{"formula": "tetragonal yttrium silver germanide (YAg6Ge2)", "sg": "#123", "xc": "r2SCAN", "reflectance dip wavelength [nm]": 420, "dip reflectance [%]": 40}
{"formula": "monoclinic intermetallic TiPt3Al", "sg": "#15", "xc": "r2SCAN", "reflectance dip wavelength [nm]": 430, "dip reflectance [%]": 49}
{"formula": "UNiRuPt", "sg": "Pmmm", "xc": "r2SCAN", "reflectance dip wavelength [nm]": 700, "dip reflectance [%]": 52}
{"formula": "orthorhombic intermetallic SrZnGa", "sg": "#44", "xc": "r2SCAN", "reflectance dip wavelength [nm]": 410, "dip reflectance [%]": 50}
{"formula": "orthorhombic intermetallic Sc4RhCu3", "sg": "#47", "xc": "r2SCAN", "reflectance dip wavelength [nm]": 450, "dip reflectance [%]": 31}
{"formula": "orthorhombic intermetallic SrNiIn", "sg": "#62", "xc": "r2SCAN", "reflectance dip wavelength [nm]": 410, "dip reflectance [%]": 44}
{"formula": "tetragonal calcium palladium tin antimonide (Ca2Pd4Sn3Sb)", "sg": "#115", "xc": "r2SCAN", "reflectance dip wavelength [nm]": 410, "dip reflectance [%]": 31}
{"formula": "monoclinic SrSbAs", "sg": "#11", "xc": "r2SCAN+rVV10", "reflectance dip wavelength [nm]": 520, "dip reflectance [%]": 29}
{"formula": "cubic intermetallic BaNiAl", "sg": "#198", "xc": "r2SCAN", "reflectance dip wavelength [nm]": 420, "dip reflectance [%]": 43}
{"formula": "orthorhombic intermetallic BaCaPd2Al4", "sg": "#38", "xc": "r2SCAN", "reflectance dip wavelength [nm]": 400, "dip reflectance [%]": 42}
{"formula": "orthorhombic intermetallic SrNi2Al5", "sg": "#71", "xc": "r2SCAN", "reflectance dip wavelength [nm]": 630, "dip reflectance [%]": 48}
{"formula": "hexagonal lanthanum rhodium palladium phosphide (La2RhPdP2)", "sg": "#187", "xc": "r2SCAN", "reflectance dip wavelength [nm]": 530, "dip reflectance [%]": 29}
{"formula": "monoclinic barium vanadium nitride (BaVN3)", "sg": "#11", "xc": "r2SCAN", "reflectance dip wavelength [nm]": 570, "dip reflectance [%]": 31}
{"formula": "monoclinic yttrium platinum germanide (Y3Pt2Ge4)", "sg": "#12", "xc": "r2SCAN", "reflectance dip wavelength [nm]": 410, "dip reflectance [%]": 38}
{"formula": "orthorhombic barium platinum silicide (BaPt2Si)", "sg": "#62", "xc": "r2SCAN", "reflectance dip wavelength [nm]": 450, "dip reflectance [%]": 37}
{"formula": "orthorhombic intermetallic TiTa5Mo6", "sg": "#71", "xc": "r2SCAN", "reflectance dip wavelength [nm]": 500, "dip reflectance [%]": 48}
{"formula": "hexagonal intermetallic NbCu2", "sg": "#191", "xc": "r2SCAN", "reflectance dip wavelength [nm]": 400, "dip reflectance [%]": 51}
{"formula": "trigonal yttrium arsenide (Y3As2)", "sg": "#164", "xc": "r2SCAN+rVV10", "reflectance dip wavelength [nm]": 510, "dip reflectance [%]": 21}
{"formula": "Ca2HfNbAs4", "sg": "P2/m", "xc": "r2SCAN", "reflectance dip wavelength [nm]": 480, "dip reflectance [%]": 32}
{"formula": "Mg3PdCu2In3", "sg": "P-62m", "xc": "r2SCAN", "reflectance dip wavelength [nm]": 700, "dip reflectance [%]": 66}
{"formula": "Sc3Ni2CuZn3", "sg": "P-62m", "xc": "r2SCAN", "reflectance dip wavelength [nm]": 700, "dip reflectance [%]": 52}
{"formula": "LaRuSn", "sg": "C2/m", "xc": "r2SCAN", "reflectance dip wavelength [nm]": 440, "dip reflectance [%]": 42}
{"formula": "tetragonal intermetallic HfTiIr6", "sg": "#123", "xc": "r2SCAN", "reflectance dip wavelength [nm]": 700, "dip reflectance [%]": 48}
{"formula": "orthorhombic intermetallic CaLaPtAu", "sg": "#38", "xc": "r2SCAN", "reflectance dip wavelength [nm]": 610, "dip reflectance [%]": 32}
{"formula": "trigonal Hf3CN2", "sg": "#164", "xc": "r2SCAN", "reflectance dip wavelength [nm]": 430, "dip reflectance [%]": 14}
{"formula": "hexagonal intermetallic SrGa3", "sg": "#194", "xc": "r2SCAN", "reflectance dip wavelength [nm]": 480, "dip reflectance [%]": 52}
{"formula": "K4Sb3", "sg": "Cmcm", "xc": "r2SCAN+rVV10", "reflectance dip wavelength [nm]": 470, "dip reflectance [%]": 21}
{"formula": "cubic intermetallic TiRhPtCu", "sg": "#216", "xc": "r2SCAN", "reflectance dip wavelength [nm]": 630, "dip reflectance [%]": 46}
{"formula": "tetragonal samarium palladium antimonide (SmPdSb2)", "sg": "#129", "xc": "r2SCAN", "reflectance dip wavelength [nm]": 520, "dip reflectance [%]": 41}
{"formula": "hexagonal Lu5Si3C", "sg": "#193", "xc": "r2SCAN", "reflectance dip wavelength [nm]": 620, "dip reflectance [%]": 42}
{"formula": "tetragonal intermetallic SrMgCuSn2", "sg": "#119", "xc": "r2SCAN", "reflectance dip wavelength [nm]": 410, "dip reflectance [%]": 43}
{"formula": "MgCuAl", "sg": "Cmcm", "xc": "r2SCAN", "reflectance dip wavelength [nm]": 700, "dip reflectance [%]": 66}